Calculated properties

| Formula | Symmetry | System | Theory | Remark | Result |
|---|---|---|---|---|---|
| ZrSiO4 with an amorphous structure | - | one H2O molecule | transition-state theory on r2SCAN+rVV10 | not checked against measurements; a learned potential made the glass; may hold only below about 10^-7 Pa; for the intact gas, which may also react with the glass; uncertain by an order of magnitude or more; a real film may be far more permeable; in some cells one of the path's saddles is unconfirmed, so the barrier may be too low, or a lower path may be missing | log₁₀[P/(mol m⁻¹ s⁻¹ Pa⁻¹)] for the dilute gas at 25 °C, 5-cell median -25.3 |
| 4-atom Re cluster on the bare RuAl(110) surface | - | lowest flat-lying form | PBEsol | - | d_min(Re-Re) in the cluster 2.38 Å; shortest adsorbate–Ru(surface) distance 2.48 Å; cluster net charge from Bader analysis -0.81 e; m_s of the cluster (Hirshfeld, net) 0.0 μ_B; E_adh, frozen free-cluster reference (positive = bound) 14.89 eV |
| pristine (100) face of TiN | - | ordered monolayer of the alkyne C20H38 (R-C≡CH → RCC* + ½ H2, R = octadecyl), 4.48 molecules per nm², 2 per cell | rev-vdW-DF2 | this kind of calculation missed its lab check; such changes were mostly too negative | ΔΦ 0.63 eV |
| Al diffusion along the coincidence interface of Mo(110) with β-Si3N4(0001) | - | matched at 15:2 surface cells, rotated by 19.5°, Si3N4 strained by 3.6% and 1.5% | r2SCAN | this method missed its lab check; an idealized interface | energy of Al in the substitutional position above its ground-state configuration there 0.00 eV; energy of the Al–vacancy pair on the Mo lattice sites above the Al ground-state configuration there 0.95 eV; energy difference between the Al interstitial or interstitialcy and the most stable state of Al there 0.85 eV |
| reaction Ir(C2H4)2(Cp)* → Ir(C2H4)(Cp)* + C2H4* on Ir(111) precovered with 5.6 CO per nm² | - | 1.61 nm² cell | harmonic transition-state theory on RPBE//rev-vdW-DF2 | DFT didn't follow the whole path; may be too fast, as any rise to the separated fragments isn't counted; the reactant is unbound in this method, so this means little | log10 of the rate constant of the forward reaction in s⁻¹ at 200 °C -16.3; log10 of the rate constant of the forward reaction in s⁻¹ at 300 °C -11.4; log10 of the rate constant of the forward reaction in s⁻¹ at 400 °C -8.0 |
| amorphous In-Zn mixed oxide with a molar In-to-Zn ratio of 5:1 | - | O atom (of a hydroxyl; neighbours Zn at 1.98 Å (which has 4 O), Zn at 2.12 Å (5 O), In at 2.21 Å (6 O); H at 1.026 Å; 1.03 Å from the defect) at interstitial H (charge +1; as a hydroxyl; nearest metals Zn at 2.5 Å, Zn at 2.5 Å, In at 2.7 Å, In at 2.7 Å and In at 2.8 Å) | LAK ΔSCF on r2SCAN geometries | a learned potential made the glass; without the cell's charged background, about 0.2 eV higher per unit of positive charge | O 1s XPS binding energy shift vs. the mean over O atoms in the defect-free film 1.26 eV |
| amorphous mixed oxide of indium, gallium and zinc in the atomic proportions 3:2:1 | - | Ga atom (bonded to 4 O at 1.81 to 1.90 Å), defect-free, quenched sample 7 | HSE06 on r2SCAN geometries | such values missed their lab check; a learned potential made the glass; the sign means little, as η is near 1 | ⁷¹Ga quadrupole coupling constant (C_Q) 13.9 MHz |
| rock-salt MgO | - | nearest-neighbor Al_Mg–Ti_Mg pair, charge +1, spin 1, about C2v symmetry, nucleus: O with 1 Al at 1.96 Å, 4 Mg at 2.08 to 2.30 Å and 1 Ti at 2.16 Å, 2.16 Å from the atom with the most spin, mean of 2 alike | HSE06 | - | principal component of A(¹⁷O) with the smallest absolute value -0.60 MHz; ¹⁷O HFC principal value A_ii (second largest in magnitude) 1.41 MHz; oxygen-17 hyperfine interaction tensor eigenvalue farthest from zero 3.55 MHz; core-polarisation term of the isotropic ¹⁷O HFCC 0.73 MHz |
| Al3Ir | P6_3/mmc, No. 194 | freestanding NW (wire axis ∥ [2-1-10], D = 0.43 nm), 4 atoms per repeat, as Al3Ir, 300 K, current along the wire | PBEsol + non-self-consistent spin-orbit coupling on rescaled r2SCAN geometries | not checked against measurements; run without spin, though it may be magnetic | ballistic conductance at -0.2 eV relative to the Fermi level 1.48 G₀; ballistic conductance at -0.1 eV relative to the Fermi level 1.13 G₀; ballistic conductance at +0.1 eV relative to the Fermi level 2.00 G₀; ballistic conductance at +0.2 eV relative to the Fermi level 1.97 G₀ |
| (111) surface of CoSi2, terminated by a Si-Co-Si trilayer and initially bare, after adsorbing 16.4 S per square nanometre | - | reaction H2S(g) → S(surface) + H2(g), 1.10 nm² cell | r2SCAN+rVV10 | not checked against measurements; a rebuilt layer, which a real surface needn't reach | average reaction energy from zero to this coverage -0.87 eV |
| free-standing 2H-MoSe2 monolayer with Bi at the Mo site | - | - | HSE06 | such sites, shapes and spins missed their lab check | shortest Bi–Se bond length, charge state +1 2.76 Å; Bader (QTAIM) charge of the Bi atom, q = +1 1.12 e; net spin magnetic moment (q = 0) 1 μ_B; shortest Bi–Se bond length, charge state 0 2.74 Å; Bader (QTAIM) charge of the Bi atom, q = 0 1.13 e; shortest Bi–Se bond length, charge state -1 2.76 Å |
| exchange reaction HfH2Cl2(g) + BH3(g) → HfH3Cl(g) + BH2Cl(g) | - | - | PW6B95-D3(BJ)//ωB97X-D3(BJ) | not checked against measurements | ΔH_r(T = 298 K) 118.6 kJ/mol |
| Ni2Si | Pnma | Ru on Ni's site, the lowest of the inequivalent sites | PBEsol on r2SCAN geometries | not checked against measurements | Ru impurity formation energy, referenced to bulk Ru and bulk Ni 0.22 eV |
| the aqueous conversion of [TeOF(OH)2]⁻ (seesaw, singlet) to [TeF(OH)4]⁻ (square pyramidal, singlet) | - | balanced by liquid water | r2SCAN-D4/SMD//B3LYP-D4 with no outer waters | not checked against measurements | change in standard Gibbs free energy at 25 °C 20.4 kJ/mol |
| gas-phase dissociative ionization e⁻ + AcOtBu → tBu + OAc⁺ (rearranged) + 2 e⁻ | - | parent molecule: tert-butyl acetate | CCSD(T)//ωB97X-D3(BJ) | - | thermodynamic threshold energy at 0 K 11.49 eV |
| Cl-substituted hexagonal La2O3(0001), initially bare, with 0.8 O per nm² each swapped for 2 Cl | - | 1.20 nm² cell | r2SCAN+rVV10 | - | ⟨q_Bader⟩, added Cl, CN_La = 3 -0.78 e; mean length of the Cl-La bonds formed by added Cl with La coordination number 3 3.010 Å |
| H-terminated Ge(111) (one H per surface Ge atom) | - | recoil ejection of Ge from the surface, kick along the outward normal to the Ge atom, which has 4 Ge-Ge bonds to the surface and lies 2.34 Å below the highest atom, 1.25 nm² cell at 0 K | RPBE on r2SCAN geometries | the same calculation in r2SCAN missed its lab check on differences between elements' cohesive energies | E_removal (neutral Ge to infinite separation, unrelaxed) 6.48 eV |
| NaCl | Fm-3m | in shear on (110) along [1-10], other stresses relaxed | r2SCAN | past the first instability in r2SCAN | smallest sodium–chlorine separation at maximum stress between atoms that were neighbours at zero strain 2.65 Å; maximum Na–Cl bond length at peak stress (bonds as defined in the unstrained crystal) 3.22 Å |
| single O atom inserted into amorphous Zr41Si11N48 | - | mean over cells, most stable site half filled in equilibrium with ideal triplet O2 gas | PBEsol on rescaled r2SCAN geometries | not checked against measurements; a most stable site has a host atom moved to another place, and a lower one may have been missed; the glass itself settled at a site, which makes this unsure; a site's energy may be too low, if the glass itself settled; a learned potential made the glass | log₁₀ P (gas pressure P in bar) at 25 °C -155.9; log₁₀ P (gas pressure P in bar) at 100 °C -122.6; log₁₀ P (gas pressure P in bar) at 400 °C -63.8 |
| Br adsorbed on clean Rh(100), coverage 0.9 nm⁻² | - | reaction Br(g) → Br(surface), 1.15 nm² cell | r2SCAN+rVV10 | this method missed its lab check; its electronic state is in doubt | average reaction energy from zero to this coverage -3.98 eV |
| amorphous Ga-Zn oxide (Ga:Zn = 2:1) | - | Ga atom (bonded to 4 O; to 5 O without the defect; 2.22 Å from the defect) at an O vacancy (charge 0; the missing O was bonded to 2 Ga and 2 Zn; nearest metals Zn at 2.1 Å, Ga at 2.2 Å, Ga at 2.2 Å, Zn at 2.3 Å and Ga at 3.5 Å) | HSE06 on r2SCAN geometries | such values missed their lab check; a learned potential made the glass | ⁷¹Ga quadrupole coupling constant (C_Q) -19.4 MHz |
| hydroxylated α-Al2O3(0001), with 15.3 bridging OH per nm² | - | band of the bend of CH bonded to two C and Ru (mixed with the skeletal bend at CH bonded to two C and Ru; the 5th highest in wavenumber of 7 such; 3 modes per cell) at the reacting site after the step Ru(chd)(CO)3 → Ru(chd)(CO)2* + CO (chd = 1,3-cyclohexadiene), 1.4 nm² cell | PBEsol | not checked against measurements; the product may have lower forms | infrared intensity per cell for polarization perpendicular to the surface 2.3 km/mol |
| bare Al(111) | - | ordered monolayer of the sulfonic acid C18H38O3S (R-SO3H → RSO3* + ½ H2, R = octadecyl), 3.63 molecules per nm², 1 per cell | BEEF-vdW on rev-vdW-DF2 geometries | this kind of calculation missed its lab check; such changes were mostly too negative; a thicker slab binds a little more weakly | ΔΦ -0.20 eV |
| OH-terminated m-HfO2(-111) (terminal OH: 2.3 nm⁻², bridging OH: 2.3 nm⁻²) | - | Br atom (bonded to Hf of the surface; accepting an H bond from O) of reacted SiBr4 (split into Br3Si (on Hf and O) and Br (on Hf)), coverage 0.76 per nm² | HSE06 ΔSCF on r2SCAN+rVV10 geometries | its lab check passed, but had no case like this; other products may be lower | Br 3d5/2 binding energy (referenced to the vacuum level of the adsorbate-free surface, calibrated to one measured line) 72.98 eV |